## Ca₂Pt₃GaAl₄ (space group P4̄m2, No. 115)
r2SCAN results
plasma frequency: 5.12 eV
rms Fermi velocity: 6.51 ×10⁵ m/s
resistivity times mean free path: 12.6 ×10⁻¹⁶ Ω m²
lowest plasma frequency: 3.42 eV
highest plasma frequency: 5.78 eV
resistivity times mean free path along best axis: 9.92 ×10⁻¹⁶ Ω m²

## AcAmN2 (space group R-3m)
r2SCAN results
electrons per atom (filled shells, Ac 6d): 1.4
band centre from the Fermi level (filled shells, Ac 6d): -2.28 eV
electrons per atom (filled shells, Ac 5f): 0.4
band centre from the Fermi level (filled shells, Ac 5f): -2.37 eV
electrons per atom (filled shells, Am 6d): 1.4
band centre from the Fermi level (filled shells, Am 6d): -2.40 eV

## ScTa4Ru5 (space group P4/mmm)
r2SCAN results
mean Bader charge (Sc): 1.53 e
mean Bader charge (Ta): 1.22 e
mean Bader charge (Ru): -1.28 e

## CsNa₃TiO₄ (space group P1̄, No. 2)
r2SCAN results
elastic constant (C24): 5.8 GPa
elastic constant (C25): 1.2 GPa
elastic constant (C26): 3.6 GPa
elastic constant (C34): 5.4 GPa
elastic constant (C35): 1.0 GPa
elastic constant (C36): 1.7 GPa

## Ba₂Sr₂BiSbO (space group I4mm, No. 107)
r2SCAN+rVV10 results
nearest neighbours (Sr–O): 2.54 Å
nearest neighbours (Ba–O): 2.87 Å
nearest neighbours (Sr–Sb): 3.47 Å
nearest neighbours (Sr–Bi): 3.52 Å

## RbU₂O₆ (space group Imma, No. 74)
r2SCAN+U results
electrons per atom (filled shells, Rb 4p): 6.0
band centre from the valence band top (filled shells, Rb 4p): -10.69 eV
electrons per atom (filled shells, U 6d): 1.6
band centre from the valence band top (filled shells, U 6d): -4.00 eV
electrons per atom (filled shells, U 5f): 2.4
band centre from the valence band top (filled shells, U 5f): -2.22 eV

## TlBiMn₂Cl₈ (space group P1̄, No. 2)
r2SCAN+U+rVV10 results
energy above hull: 83 meV/atom
density: 4.04 g/cm³
formation energy with spin-orbit coupling: -1.275 eV/atom

## Ag2Cu2F7 (space group C2/m)
r2SCAN+U results
magnetisation: 0.17 T
spin polarisation at Fermi level: -100 %

## KLiSn (space group I4/mmm, No. 139)
r2SCAN results
mean Bader charge (K): 0.73 e
mean Bader charge (Li): 0.85 e
mean Bader charge (Sn): -1.59 e

## K₂GaPuBr₆ (space group P2₁/c, No. 14)
r2SCAN+U results
magnetisation: 0.16 T

## NaCrSnSe₄ (space group Pm, No. 6)
r2SCAN+rVV10 results
hole mass (along b): 0.32 m_e
hole mass (at 2° from a): 2.7 m_e
hole mass (at 2° from the normal to the ab plane): 14 m_e

## In₇Sn₅ (space group Pmm2, No. 25)
r2SCAN results
absorption of a small sphere in water (400 to 700 nm): 4.1 μm²/μm³
absorption of a small sphere in water (700 to 1350 nm): 1.2 μm²/μm³

## YZr₂Ni (space group P4mm, No. 99)
r2SCAN results
remark: metallic, and in good metals electrons carry most of the heat
electronic thermal conductivity by Wiedemann Franz at 300 K: 16 W/(m K)
bulk over shear modulus: 2.25
longitudinal sound speed: 4.59 km/s
transverse sound speed: 2.42 km/s
mean sound speed: 2.71 km/s
Debye temperature: 289 K
minimum lattice thermal conductivity: 0.67 W/(m K)

## La₂Fe₃IrGe₄ (space group P4̄m2, No. 115)
r2SCAN results
electrons per atom (filled shells, La 5d): 2.2
band centre from the Fermi level (filled shells, La 5d): -2.71 eV
electrons per atom (filled shells, La 4f): 0.2
band centre from the Fermi level (filled shells, La 4f): -1.94 eV
electrons per atom (filled shells, Fe 3d): 6.7
band centre from the Fermi level (filled shells, Fe 3d): -2.73 eV

## NaWF₅ (space group C2/c, No. 15)
r2SCAN+U results
electron density of states mass: 17 m_e
effective density of conduction states at 300 K: 1.7e+21 per cm³
distance to the next conduction band of its spin: 0.95 eV
hole density of states mass: 35 m_e
effective density of valence states at 300 K: 5.1e+21 per cm³
distance to the next valence band of its spin: 0.29 eV

## nickel tetrachloroaluminate (space group C2/c, No. 15)
r2SCAN+U+rVV10 results
gap slope with pressure: -35.6 meV/GPa
computed gap slope with log volume: 0.41 eV
computed least direct gap slope with log volume: 0.14 eV
log moment slope with log volume: 0.00
hydrostatic bulk modulus: 11.4 GPa

## YTiS3 (space group Pnma)
r2SCAN results
site moments (Ti): 0.75 μB

## Cu₃Ag (space group P6₃/mmc, No. 194)
r2SCAN results
states at the Fermi level per eV per atom of its element (Cu 3d): 0.096
states at the Fermi level per eV per atom of its element (Ag 4d): 0.062

## MgNiMnO(PO₄)₂ (space group Pnma, No. 62)
r2SCAN+U results
magnetic moment: 0.07 μB per atom

## NiPt₂O₂(AsO₄) (space group C2/c, No. 15)
r2SCAN+U results
volume: 11.4 Å³ per atom

## CaMg₂SnCl₈ (space group P2/m, No. 10)
r2SCAN+rVV10 results
mean Bader charge (Ca): 1.60 e
mean Bader charge (Mg): 1.75 e
mean Bader charge (Sn): 1.36 e
mean Bader charge (Cl): -0.81 e

## Hf₃Ru₃GeAs₂ (space group P6̄2m, No. 189)
r2SCAN results
mean Bader basin volume (Hf): 13.3 Å³
mean Bader basin volume (Ru): 17.8 Å³
mean Bader basin volume (Ge): 14.2 Å³
mean Bader basin volume (As): 18.7 Å³

## NiRh2B2 (space group C2/c)
r2SCAN results
shear modulus: 59.0 GPa
Young's modulus: 163 GPa
Poisson ratio: 0.38
density: 9.52 g/cm³
hydrostatic bulk modulus: 190 GPa
universal anisotropy index: 6.8

## LiPb₂OsO₆ (space group P2₁/c, No. 14)
HSE06 results
computed gap of one spin: 0.88 eV